Calculated properties

## splitting of the silicon–bromine bond of Si(SiH<sub>3</sub>)<sub>3</sub>–Br (a cluster mimicking silicon etched with a halogen) by OH⁻ in water, 6 extra explicit H2O, [etchant] = 1 M, direct route, no adduct
PBE0-D3(BJ)/SMD//B3LYP-D4 results
remark: this method missed its lab check; no saddle was found, so a constrained structure stands in for it
Gibbs free energy of the transition state (Si–O formation, Si–Br cleavage, 2 H transfers) relative to the separated reactants at 25 °C: 33.6 kJ mol⁻¹